Compound & Space group & Case & Theory & Remark & Result \\
\hline
Mg4CoRh3Si2 & Amm2 & - & DFT-r2SCAN & - & volume 15.5 Å³ per atom \\
B2 PdCu & Pm-3m & Ge on the Cu site (Ge(Cu)), 1/16 substitution & DFT-PBEsol & - & substitution energy -2.18 eV \\
tetragonal Li2EuGeS4 & I-42m & (100) facet, slab thickness = 13.0 Å & DFT-r2SCAN & - & largest spin moment on one atom 6.909 μB \\
wurtzite InN & - & Cl on the N site (Cl(N)), 1/18 substitution & DFT-r2SCAN & - & lattice constant a 3.590 Å; lattice constant c 5.833 Å; mean distance from the doped site to its 4 nearest neighbours 2.649 Å; change in volume per atom 4.381 % \\
WPt2Si3 & Pmc21 & - & DFT (LDA) & - & density of states within about 0.4 eV of the Fermi level 0.218 states/eV per atom \\
trigonal Mg3RuZn8 & P3m1 & Cd on the Mg site (Cd(Mg)) (next to 1 Mg, 3 Ru and 12 Zn), 1/9 substitution & WC & doubtful: it includes the strain energy of another functional's geometry & substitution energy 0.72 eV \\
Ga14Se7Bi2Te12 & P1 & close pair & DFT-PBEsol & doubtful & interaction energy of the pair (negative for attraction) -0.288 eV \\
monoclinic Sc4BBr3Cl2 & C2/m & - & DFT-PBEsol & - & density of states within about 0.2 eV of the Fermi level 0.442 states/eV per atom; shear modulus (Hill average) 24.69 GPa; Young's modulus (Hill average) 59.58 GPa; Poisson's ratio (Hill average) 0.206; longitudinal speed of sound in a polycrystal 4.176 km/s; transverse speed of sound in a polycrystal 2.541 km/s \\